Calculated properties

Formula & Space group & System & Method & Remark & Result \\
\hline
InGaZnO$_4$ & #10 & vacancy–vacancy complex (V$_{O}$–V$_{O}$), Ga and Zn ordered in rows, charge 0, on the O site with 2 Ga at 1.88 to 2.15 Å and 2 Zn at 1.97 Å, atom: O with 2 Ga at 1.92 to 1.95 Å and 2 Zn at 2.03 to 2.25 Å, 2.6 Å from the defect & PBEsol ΔSCF on r2SCAN geometries & such values missed their lab check & ΔE$_B$(O 1s) relative to the same site in the perfect lattice -0.13 eV; O 1s BE shift referenced to the mean over O sites in the pristine host 0.13 eV \\
α-cristobalite SiO$_2$(101) slab with single (Q3) silanols at a coverage of 4.9 nm⁻² & - & O atom (in C4H11O3Si; bonded to C and Si) of the adsorbed product of the step O-Si(OEt)3* + H2O → O-Si(OH)(OEt)2* + EtOH (earlier: Si(OEt)4 binds at O-H and loses OEt as EtOH), θ = 0.61 nm⁻² & r2SCAN ΔSCF on r2SCAN+rVV10 geometries & not checked against measurements; the product may have lower forms & O 1s binding energy minus that of O attached to C and Si in gas-phase Si(OC2H5)4 0.37 eV; initial-state part of the O 1s shift (relative to O bonded to C and Si in gaseous Si(OEt)4) 0.85 eV; final-state (screening) part of the O 1s shift (relative to O bonded to C and Si in gaseous Si(OEt)4) -0.48 eV \\
hydroxylated α-Al2O3(0001), with 15.3 bridging OH per nm² & - & O atom (in Cl3HMoO; bonded to H and Mo; accepting an H bond from O) of the adsorbed product of the step O-MoCl4* + H2O → O-MoCl3(OH)* + HCl (earlier: MoCl5 binds at O-H and loses Cl as HCl), coverage 0.73 per nm² & HSE06 ΔSCF on r2SCAN+rVV10 geometries & not checked against measurements; the product may have lower forms & ΔE$_B$(O 1s) relative to O bound to 2 H in H$_2$O(g) -4.22 eV \\
SiO$_2$/Si(001) (model 2) & - & O atom (bonded to 2 Si at 1.60 to 1.74 Å with an angle of 120°; 2.3 Å from the defect's centre; 0.6 Å into the amorphous SiO2 from the interface) at interstitial H (charge -1; at the interface) in a stack & PBEsol ΔSCF on HSE06 geometries & atoms' shifts narrowly missed their lab check; one small model of the interface & O 1s core-level shift (CLS) referenced to the same atom in the defect-free cell -1.20 eV; initial-state contribution to the O 1s core-level shift relative to the same atom without the defect -1.02 eV; final-state contribution to the O 1s core-level shift relative to the same atom without the defect -0.18 eV \\
amorphous In2O3 & - & O atom (neighbours In at 2.08 Å (which has 6 O), In at 2.15 Å (5 O), In at 2.16 Å (5 O), In at 2.26 Å (6 O)), defect-free, quenched sample 1 & LAK ΔSCF on r2SCAN geometries & not checked against measurements; a learned potential made the glass & O 1s XPS binding energy shift vs. the mean over O atoms in the defect-free film -0.08 eV \\
SiO$_2$/4H-SiC (polar faces) & - & O atom (bonded to 1 C at 1.39 Å and 1 Si at 1.64 Å with an angle of 104°; bonded to the added C; 2.0 Å into the amorphous SiO2 from the interface at the C face (000-1) of 4H-SiC) at interstitial C (charge -1; spin moment 1 μB; 1.8 Å into the amorphous SiO2 from the interface at the C face (000-1) of 4H-SiC) in a stack & r2SCAN ΔSCF on HSE06 geometries & atoms' shifts narrowly missed their lab check; one small model of the interface; the mean of any spin-split line & O 1s core-level shift (CLS) referenced to the same atom in the defect-free cell -0.76 eV \\
m-HfO$_2$ & - & C interstitial defect (C$_{i}$), charge +4, atom: O with 1 C at 1.39 Å and 3 Hf at 2.22 to 2.81 Å, 1.4 Å from the defect & HSE06 ΔSCF on r2SCAN geometries & such values missed their lab check & ΔE$_B$(O 1s) relative to the same site in the perfect lattice 3.06 eV; O 1s BE shift referenced to the mean over O sites in the pristine host 2.80 eV \\
amorphous InGaZnO_x (In/Ga/Zn molar ratio 1/1/4) & - & O atom (of a hydroxyl; neighbours Zn at 2.03 Å (which has 4 O), Zn at 2.05 Å (4 O), Zn at 2.10 Å (4 O); H at 1.003 Å; 1.0 Å from the defect) at interstitial H (charge -1; as a hydroxyl; nearest metals Zn at 2.5 Å, Zn at 2.5 Å, Zn at 2.5 Å, Zn at 2.6 Å and Zn at 3.1 Å) & LAK ΔSCF on r2SCAN geometries & a learned potential made the glass; metals trap two of the electrons, and in HSE06 such forms are almost never as stable as charge +1; without the cell's charged background, about 0.2 eV higher per unit of positive charge & O 1s XPS binding energy shift vs. the mean over O atoms in the defect-free film 1.55 eV \\
bare W(110) slab & - & O atom (in MoO2; bonded to Mo, and to 3 W of the surface; one of 2 alike) of the adsorbed product of the step MoO2Cl* → MoO2* + Cl* (earlier: MoO2Cl2 dissociates at its bond to Cl), θ = 0.88 nm⁻² & r2SCAN ΔSCF on r2SCAN+rVV10 geometries & not checked against measurements; the product may have lower forms & O 1s CLS vs. Mo-bonded O in gas-phase MoO$_2$Cl$_2$ (WF of the adsorbate-free surface added) -2.61 eV; O 1s XPS shift due to initial-state effects, relative to Mo-bound O in MoO$_2$Cl$_2$ vapor, after adding the work function of the surface without adsorbate 0.19 eV; O 1s core-level shift minus its initial-state part, both relative to O bonded to Mo in gas-phase MoO$_2$Cl$_2$ and with the adsorbate-free surface work function added -2.80 eV \\
amorphous InGaZnO_x (In/Ga/Zn molar ratio 2/1/1) & - & O atom (neighbours In at 2.05 Å (which has 5 O), In at 2.12 Å (5 O), In at 2.13 Å (6 O)), undefected host, quenched structure no. 6 & HSE06 ΔSCF on r2SCAN geometries & not checked against measurements; a learned potential made the glass & O 1s XPS binding energy shift vs. the mean over O atoms in the defect-free film -0.26 eV \\
O-covered Mo(110) (0.50 ML, threefold sites, 2×1) & - & O atom (bonded to C and Hf; one of 2 alike) of intact adsorbed Hf(OMe)4, θ = 0.89 nm⁻² & r2SCAN ΔSCF on r2SCAN+rVV10 geometries & not checked against measurements; the hole is probably overscreened in this small cell & core-level O 1s binding-energy shift (relative to O bonded to C and Hf in gaseous Hf(OMe)4, after adding the adsorbate-free surface's work function) -0.45 eV; final-state (screening) part of the O 1s shift (relative to O bonded to C and Hf in gaseous Hf(OMe)4, after adding the adsorbate-free surface's work function) -1.54 eV \\